orthorhombic Ni2Si; r²SCAN; net spin moment 0.0 μ_B/atom
H6Si2O in Cmc21; r2SCAN+D4; net spin moment 0.0 μ_B/atom
NiFe3O5F in P21/c; r2SCAN+U; net spin moment 0.0 μ_B/atom
Ca2VN3 in Cmc21; GGA-PBE; net spin moment 0.0 μ_B/atom
UBN in Cmcm; r²SCAN; net spin moment 0.0 μ_B/atom
GeNbO4 in I41/a; r2SCAN+rVV10; net spin moment 0.0 μ_B/atom
1T-Gd2CBr2; PBE+D3 (remark: the magnetic order is undecided); net spin moment 2.8 μ_B/atom
AgNiO2 in C2/m; r²SCAN; net spin moment 0.2 μ_B/atom
CoAsO4 in P312; r2SCAN+U (remark: the magnetic order is undecided); net spin moment 0.0 μ_B/atom
YGaTeO6 in P-31c; r²SCAN; net spin moment 0.0 μ_B/atom
Y3Ru2Si3 in Cmcm; r²SCAN; net spin moment 0.0 μ_B/atom
Zr3V5N4 in Pmm2; GGA-PBE; net spin moment 0.0 μ_B/atom
BaMg4SiP2 in P4/mmm; r²SCAN; net spin moment 0.0 μ_B/atom
B1 YbTe; GGA-PBE; net spin moment 0.0 μ_B/atom
KSbTeSe in Pm; r2SCAN+rVV10; net spin moment 0.0 μ_B/atom
Li2UN2 in P-3m1; r²SCAN; net spin moment 0.0 μ_B/atom
LaCrOS2 in Pnma; r2SCAN+rVV10; net spin moment 0.6 μ_B/atom
IrSn in P6/mmm; GGA-PBE; net spin moment 0.0 μ_B/atom
Li2MgSiSe4 in P21/c; r2SCAN+rVV10; net spin moment 0.0 μ_B/atom
Pb2O3 in R-3; r²SCAN; net spin moment 0.0 μ_B/atom
Hg3FeF6 in R-3; r2SCAN+U; net spin moment 0.0 μ_B/atom
cubic elpasolite Cs2NaEuF6; r²SCAN; net spin moment 0.6 μ_B/atom
LiAl3P2S2 in Pmc21; r²SCAN; net spin moment 0.0 μ_B/atom
Li2MnF4 in Cmmm; r²SCAN (remark: the magnetic order is undecided); net spin moment 0.0 μ_B/atom
K12Fe24O41 in Cm; r2SCAN+U (remark: the magnetic order is undecided); net spin moment 0.3 μ_B/atom
CaZn2F6 in P42/mnm; r²SCAN; net spin moment 0.0 μ_B/atom
SrNiSi3 in I4mm; r²SCAN; net spin moment 0.0 μ_B/atom
Nb5Au7 in P3m1; r²SCAN; net spin moment 0.0 μ_B/atom
Tl2TeSe4 in Cmcm; r2SCAN+rVV10; net spin moment 0.0 μ_B/atom
Fe3SbAs2O12 in P21/c; r2SCAN+U; net spin moment 0.0 μ_B/atom
Bi3CoOs3O13 in Cm; r²SCAN; net spin moment 0.1 μ_B/atom
Ba2LaNbO6 in C2/m; r2SCANh; net spin moment 0.0 μ_B/atom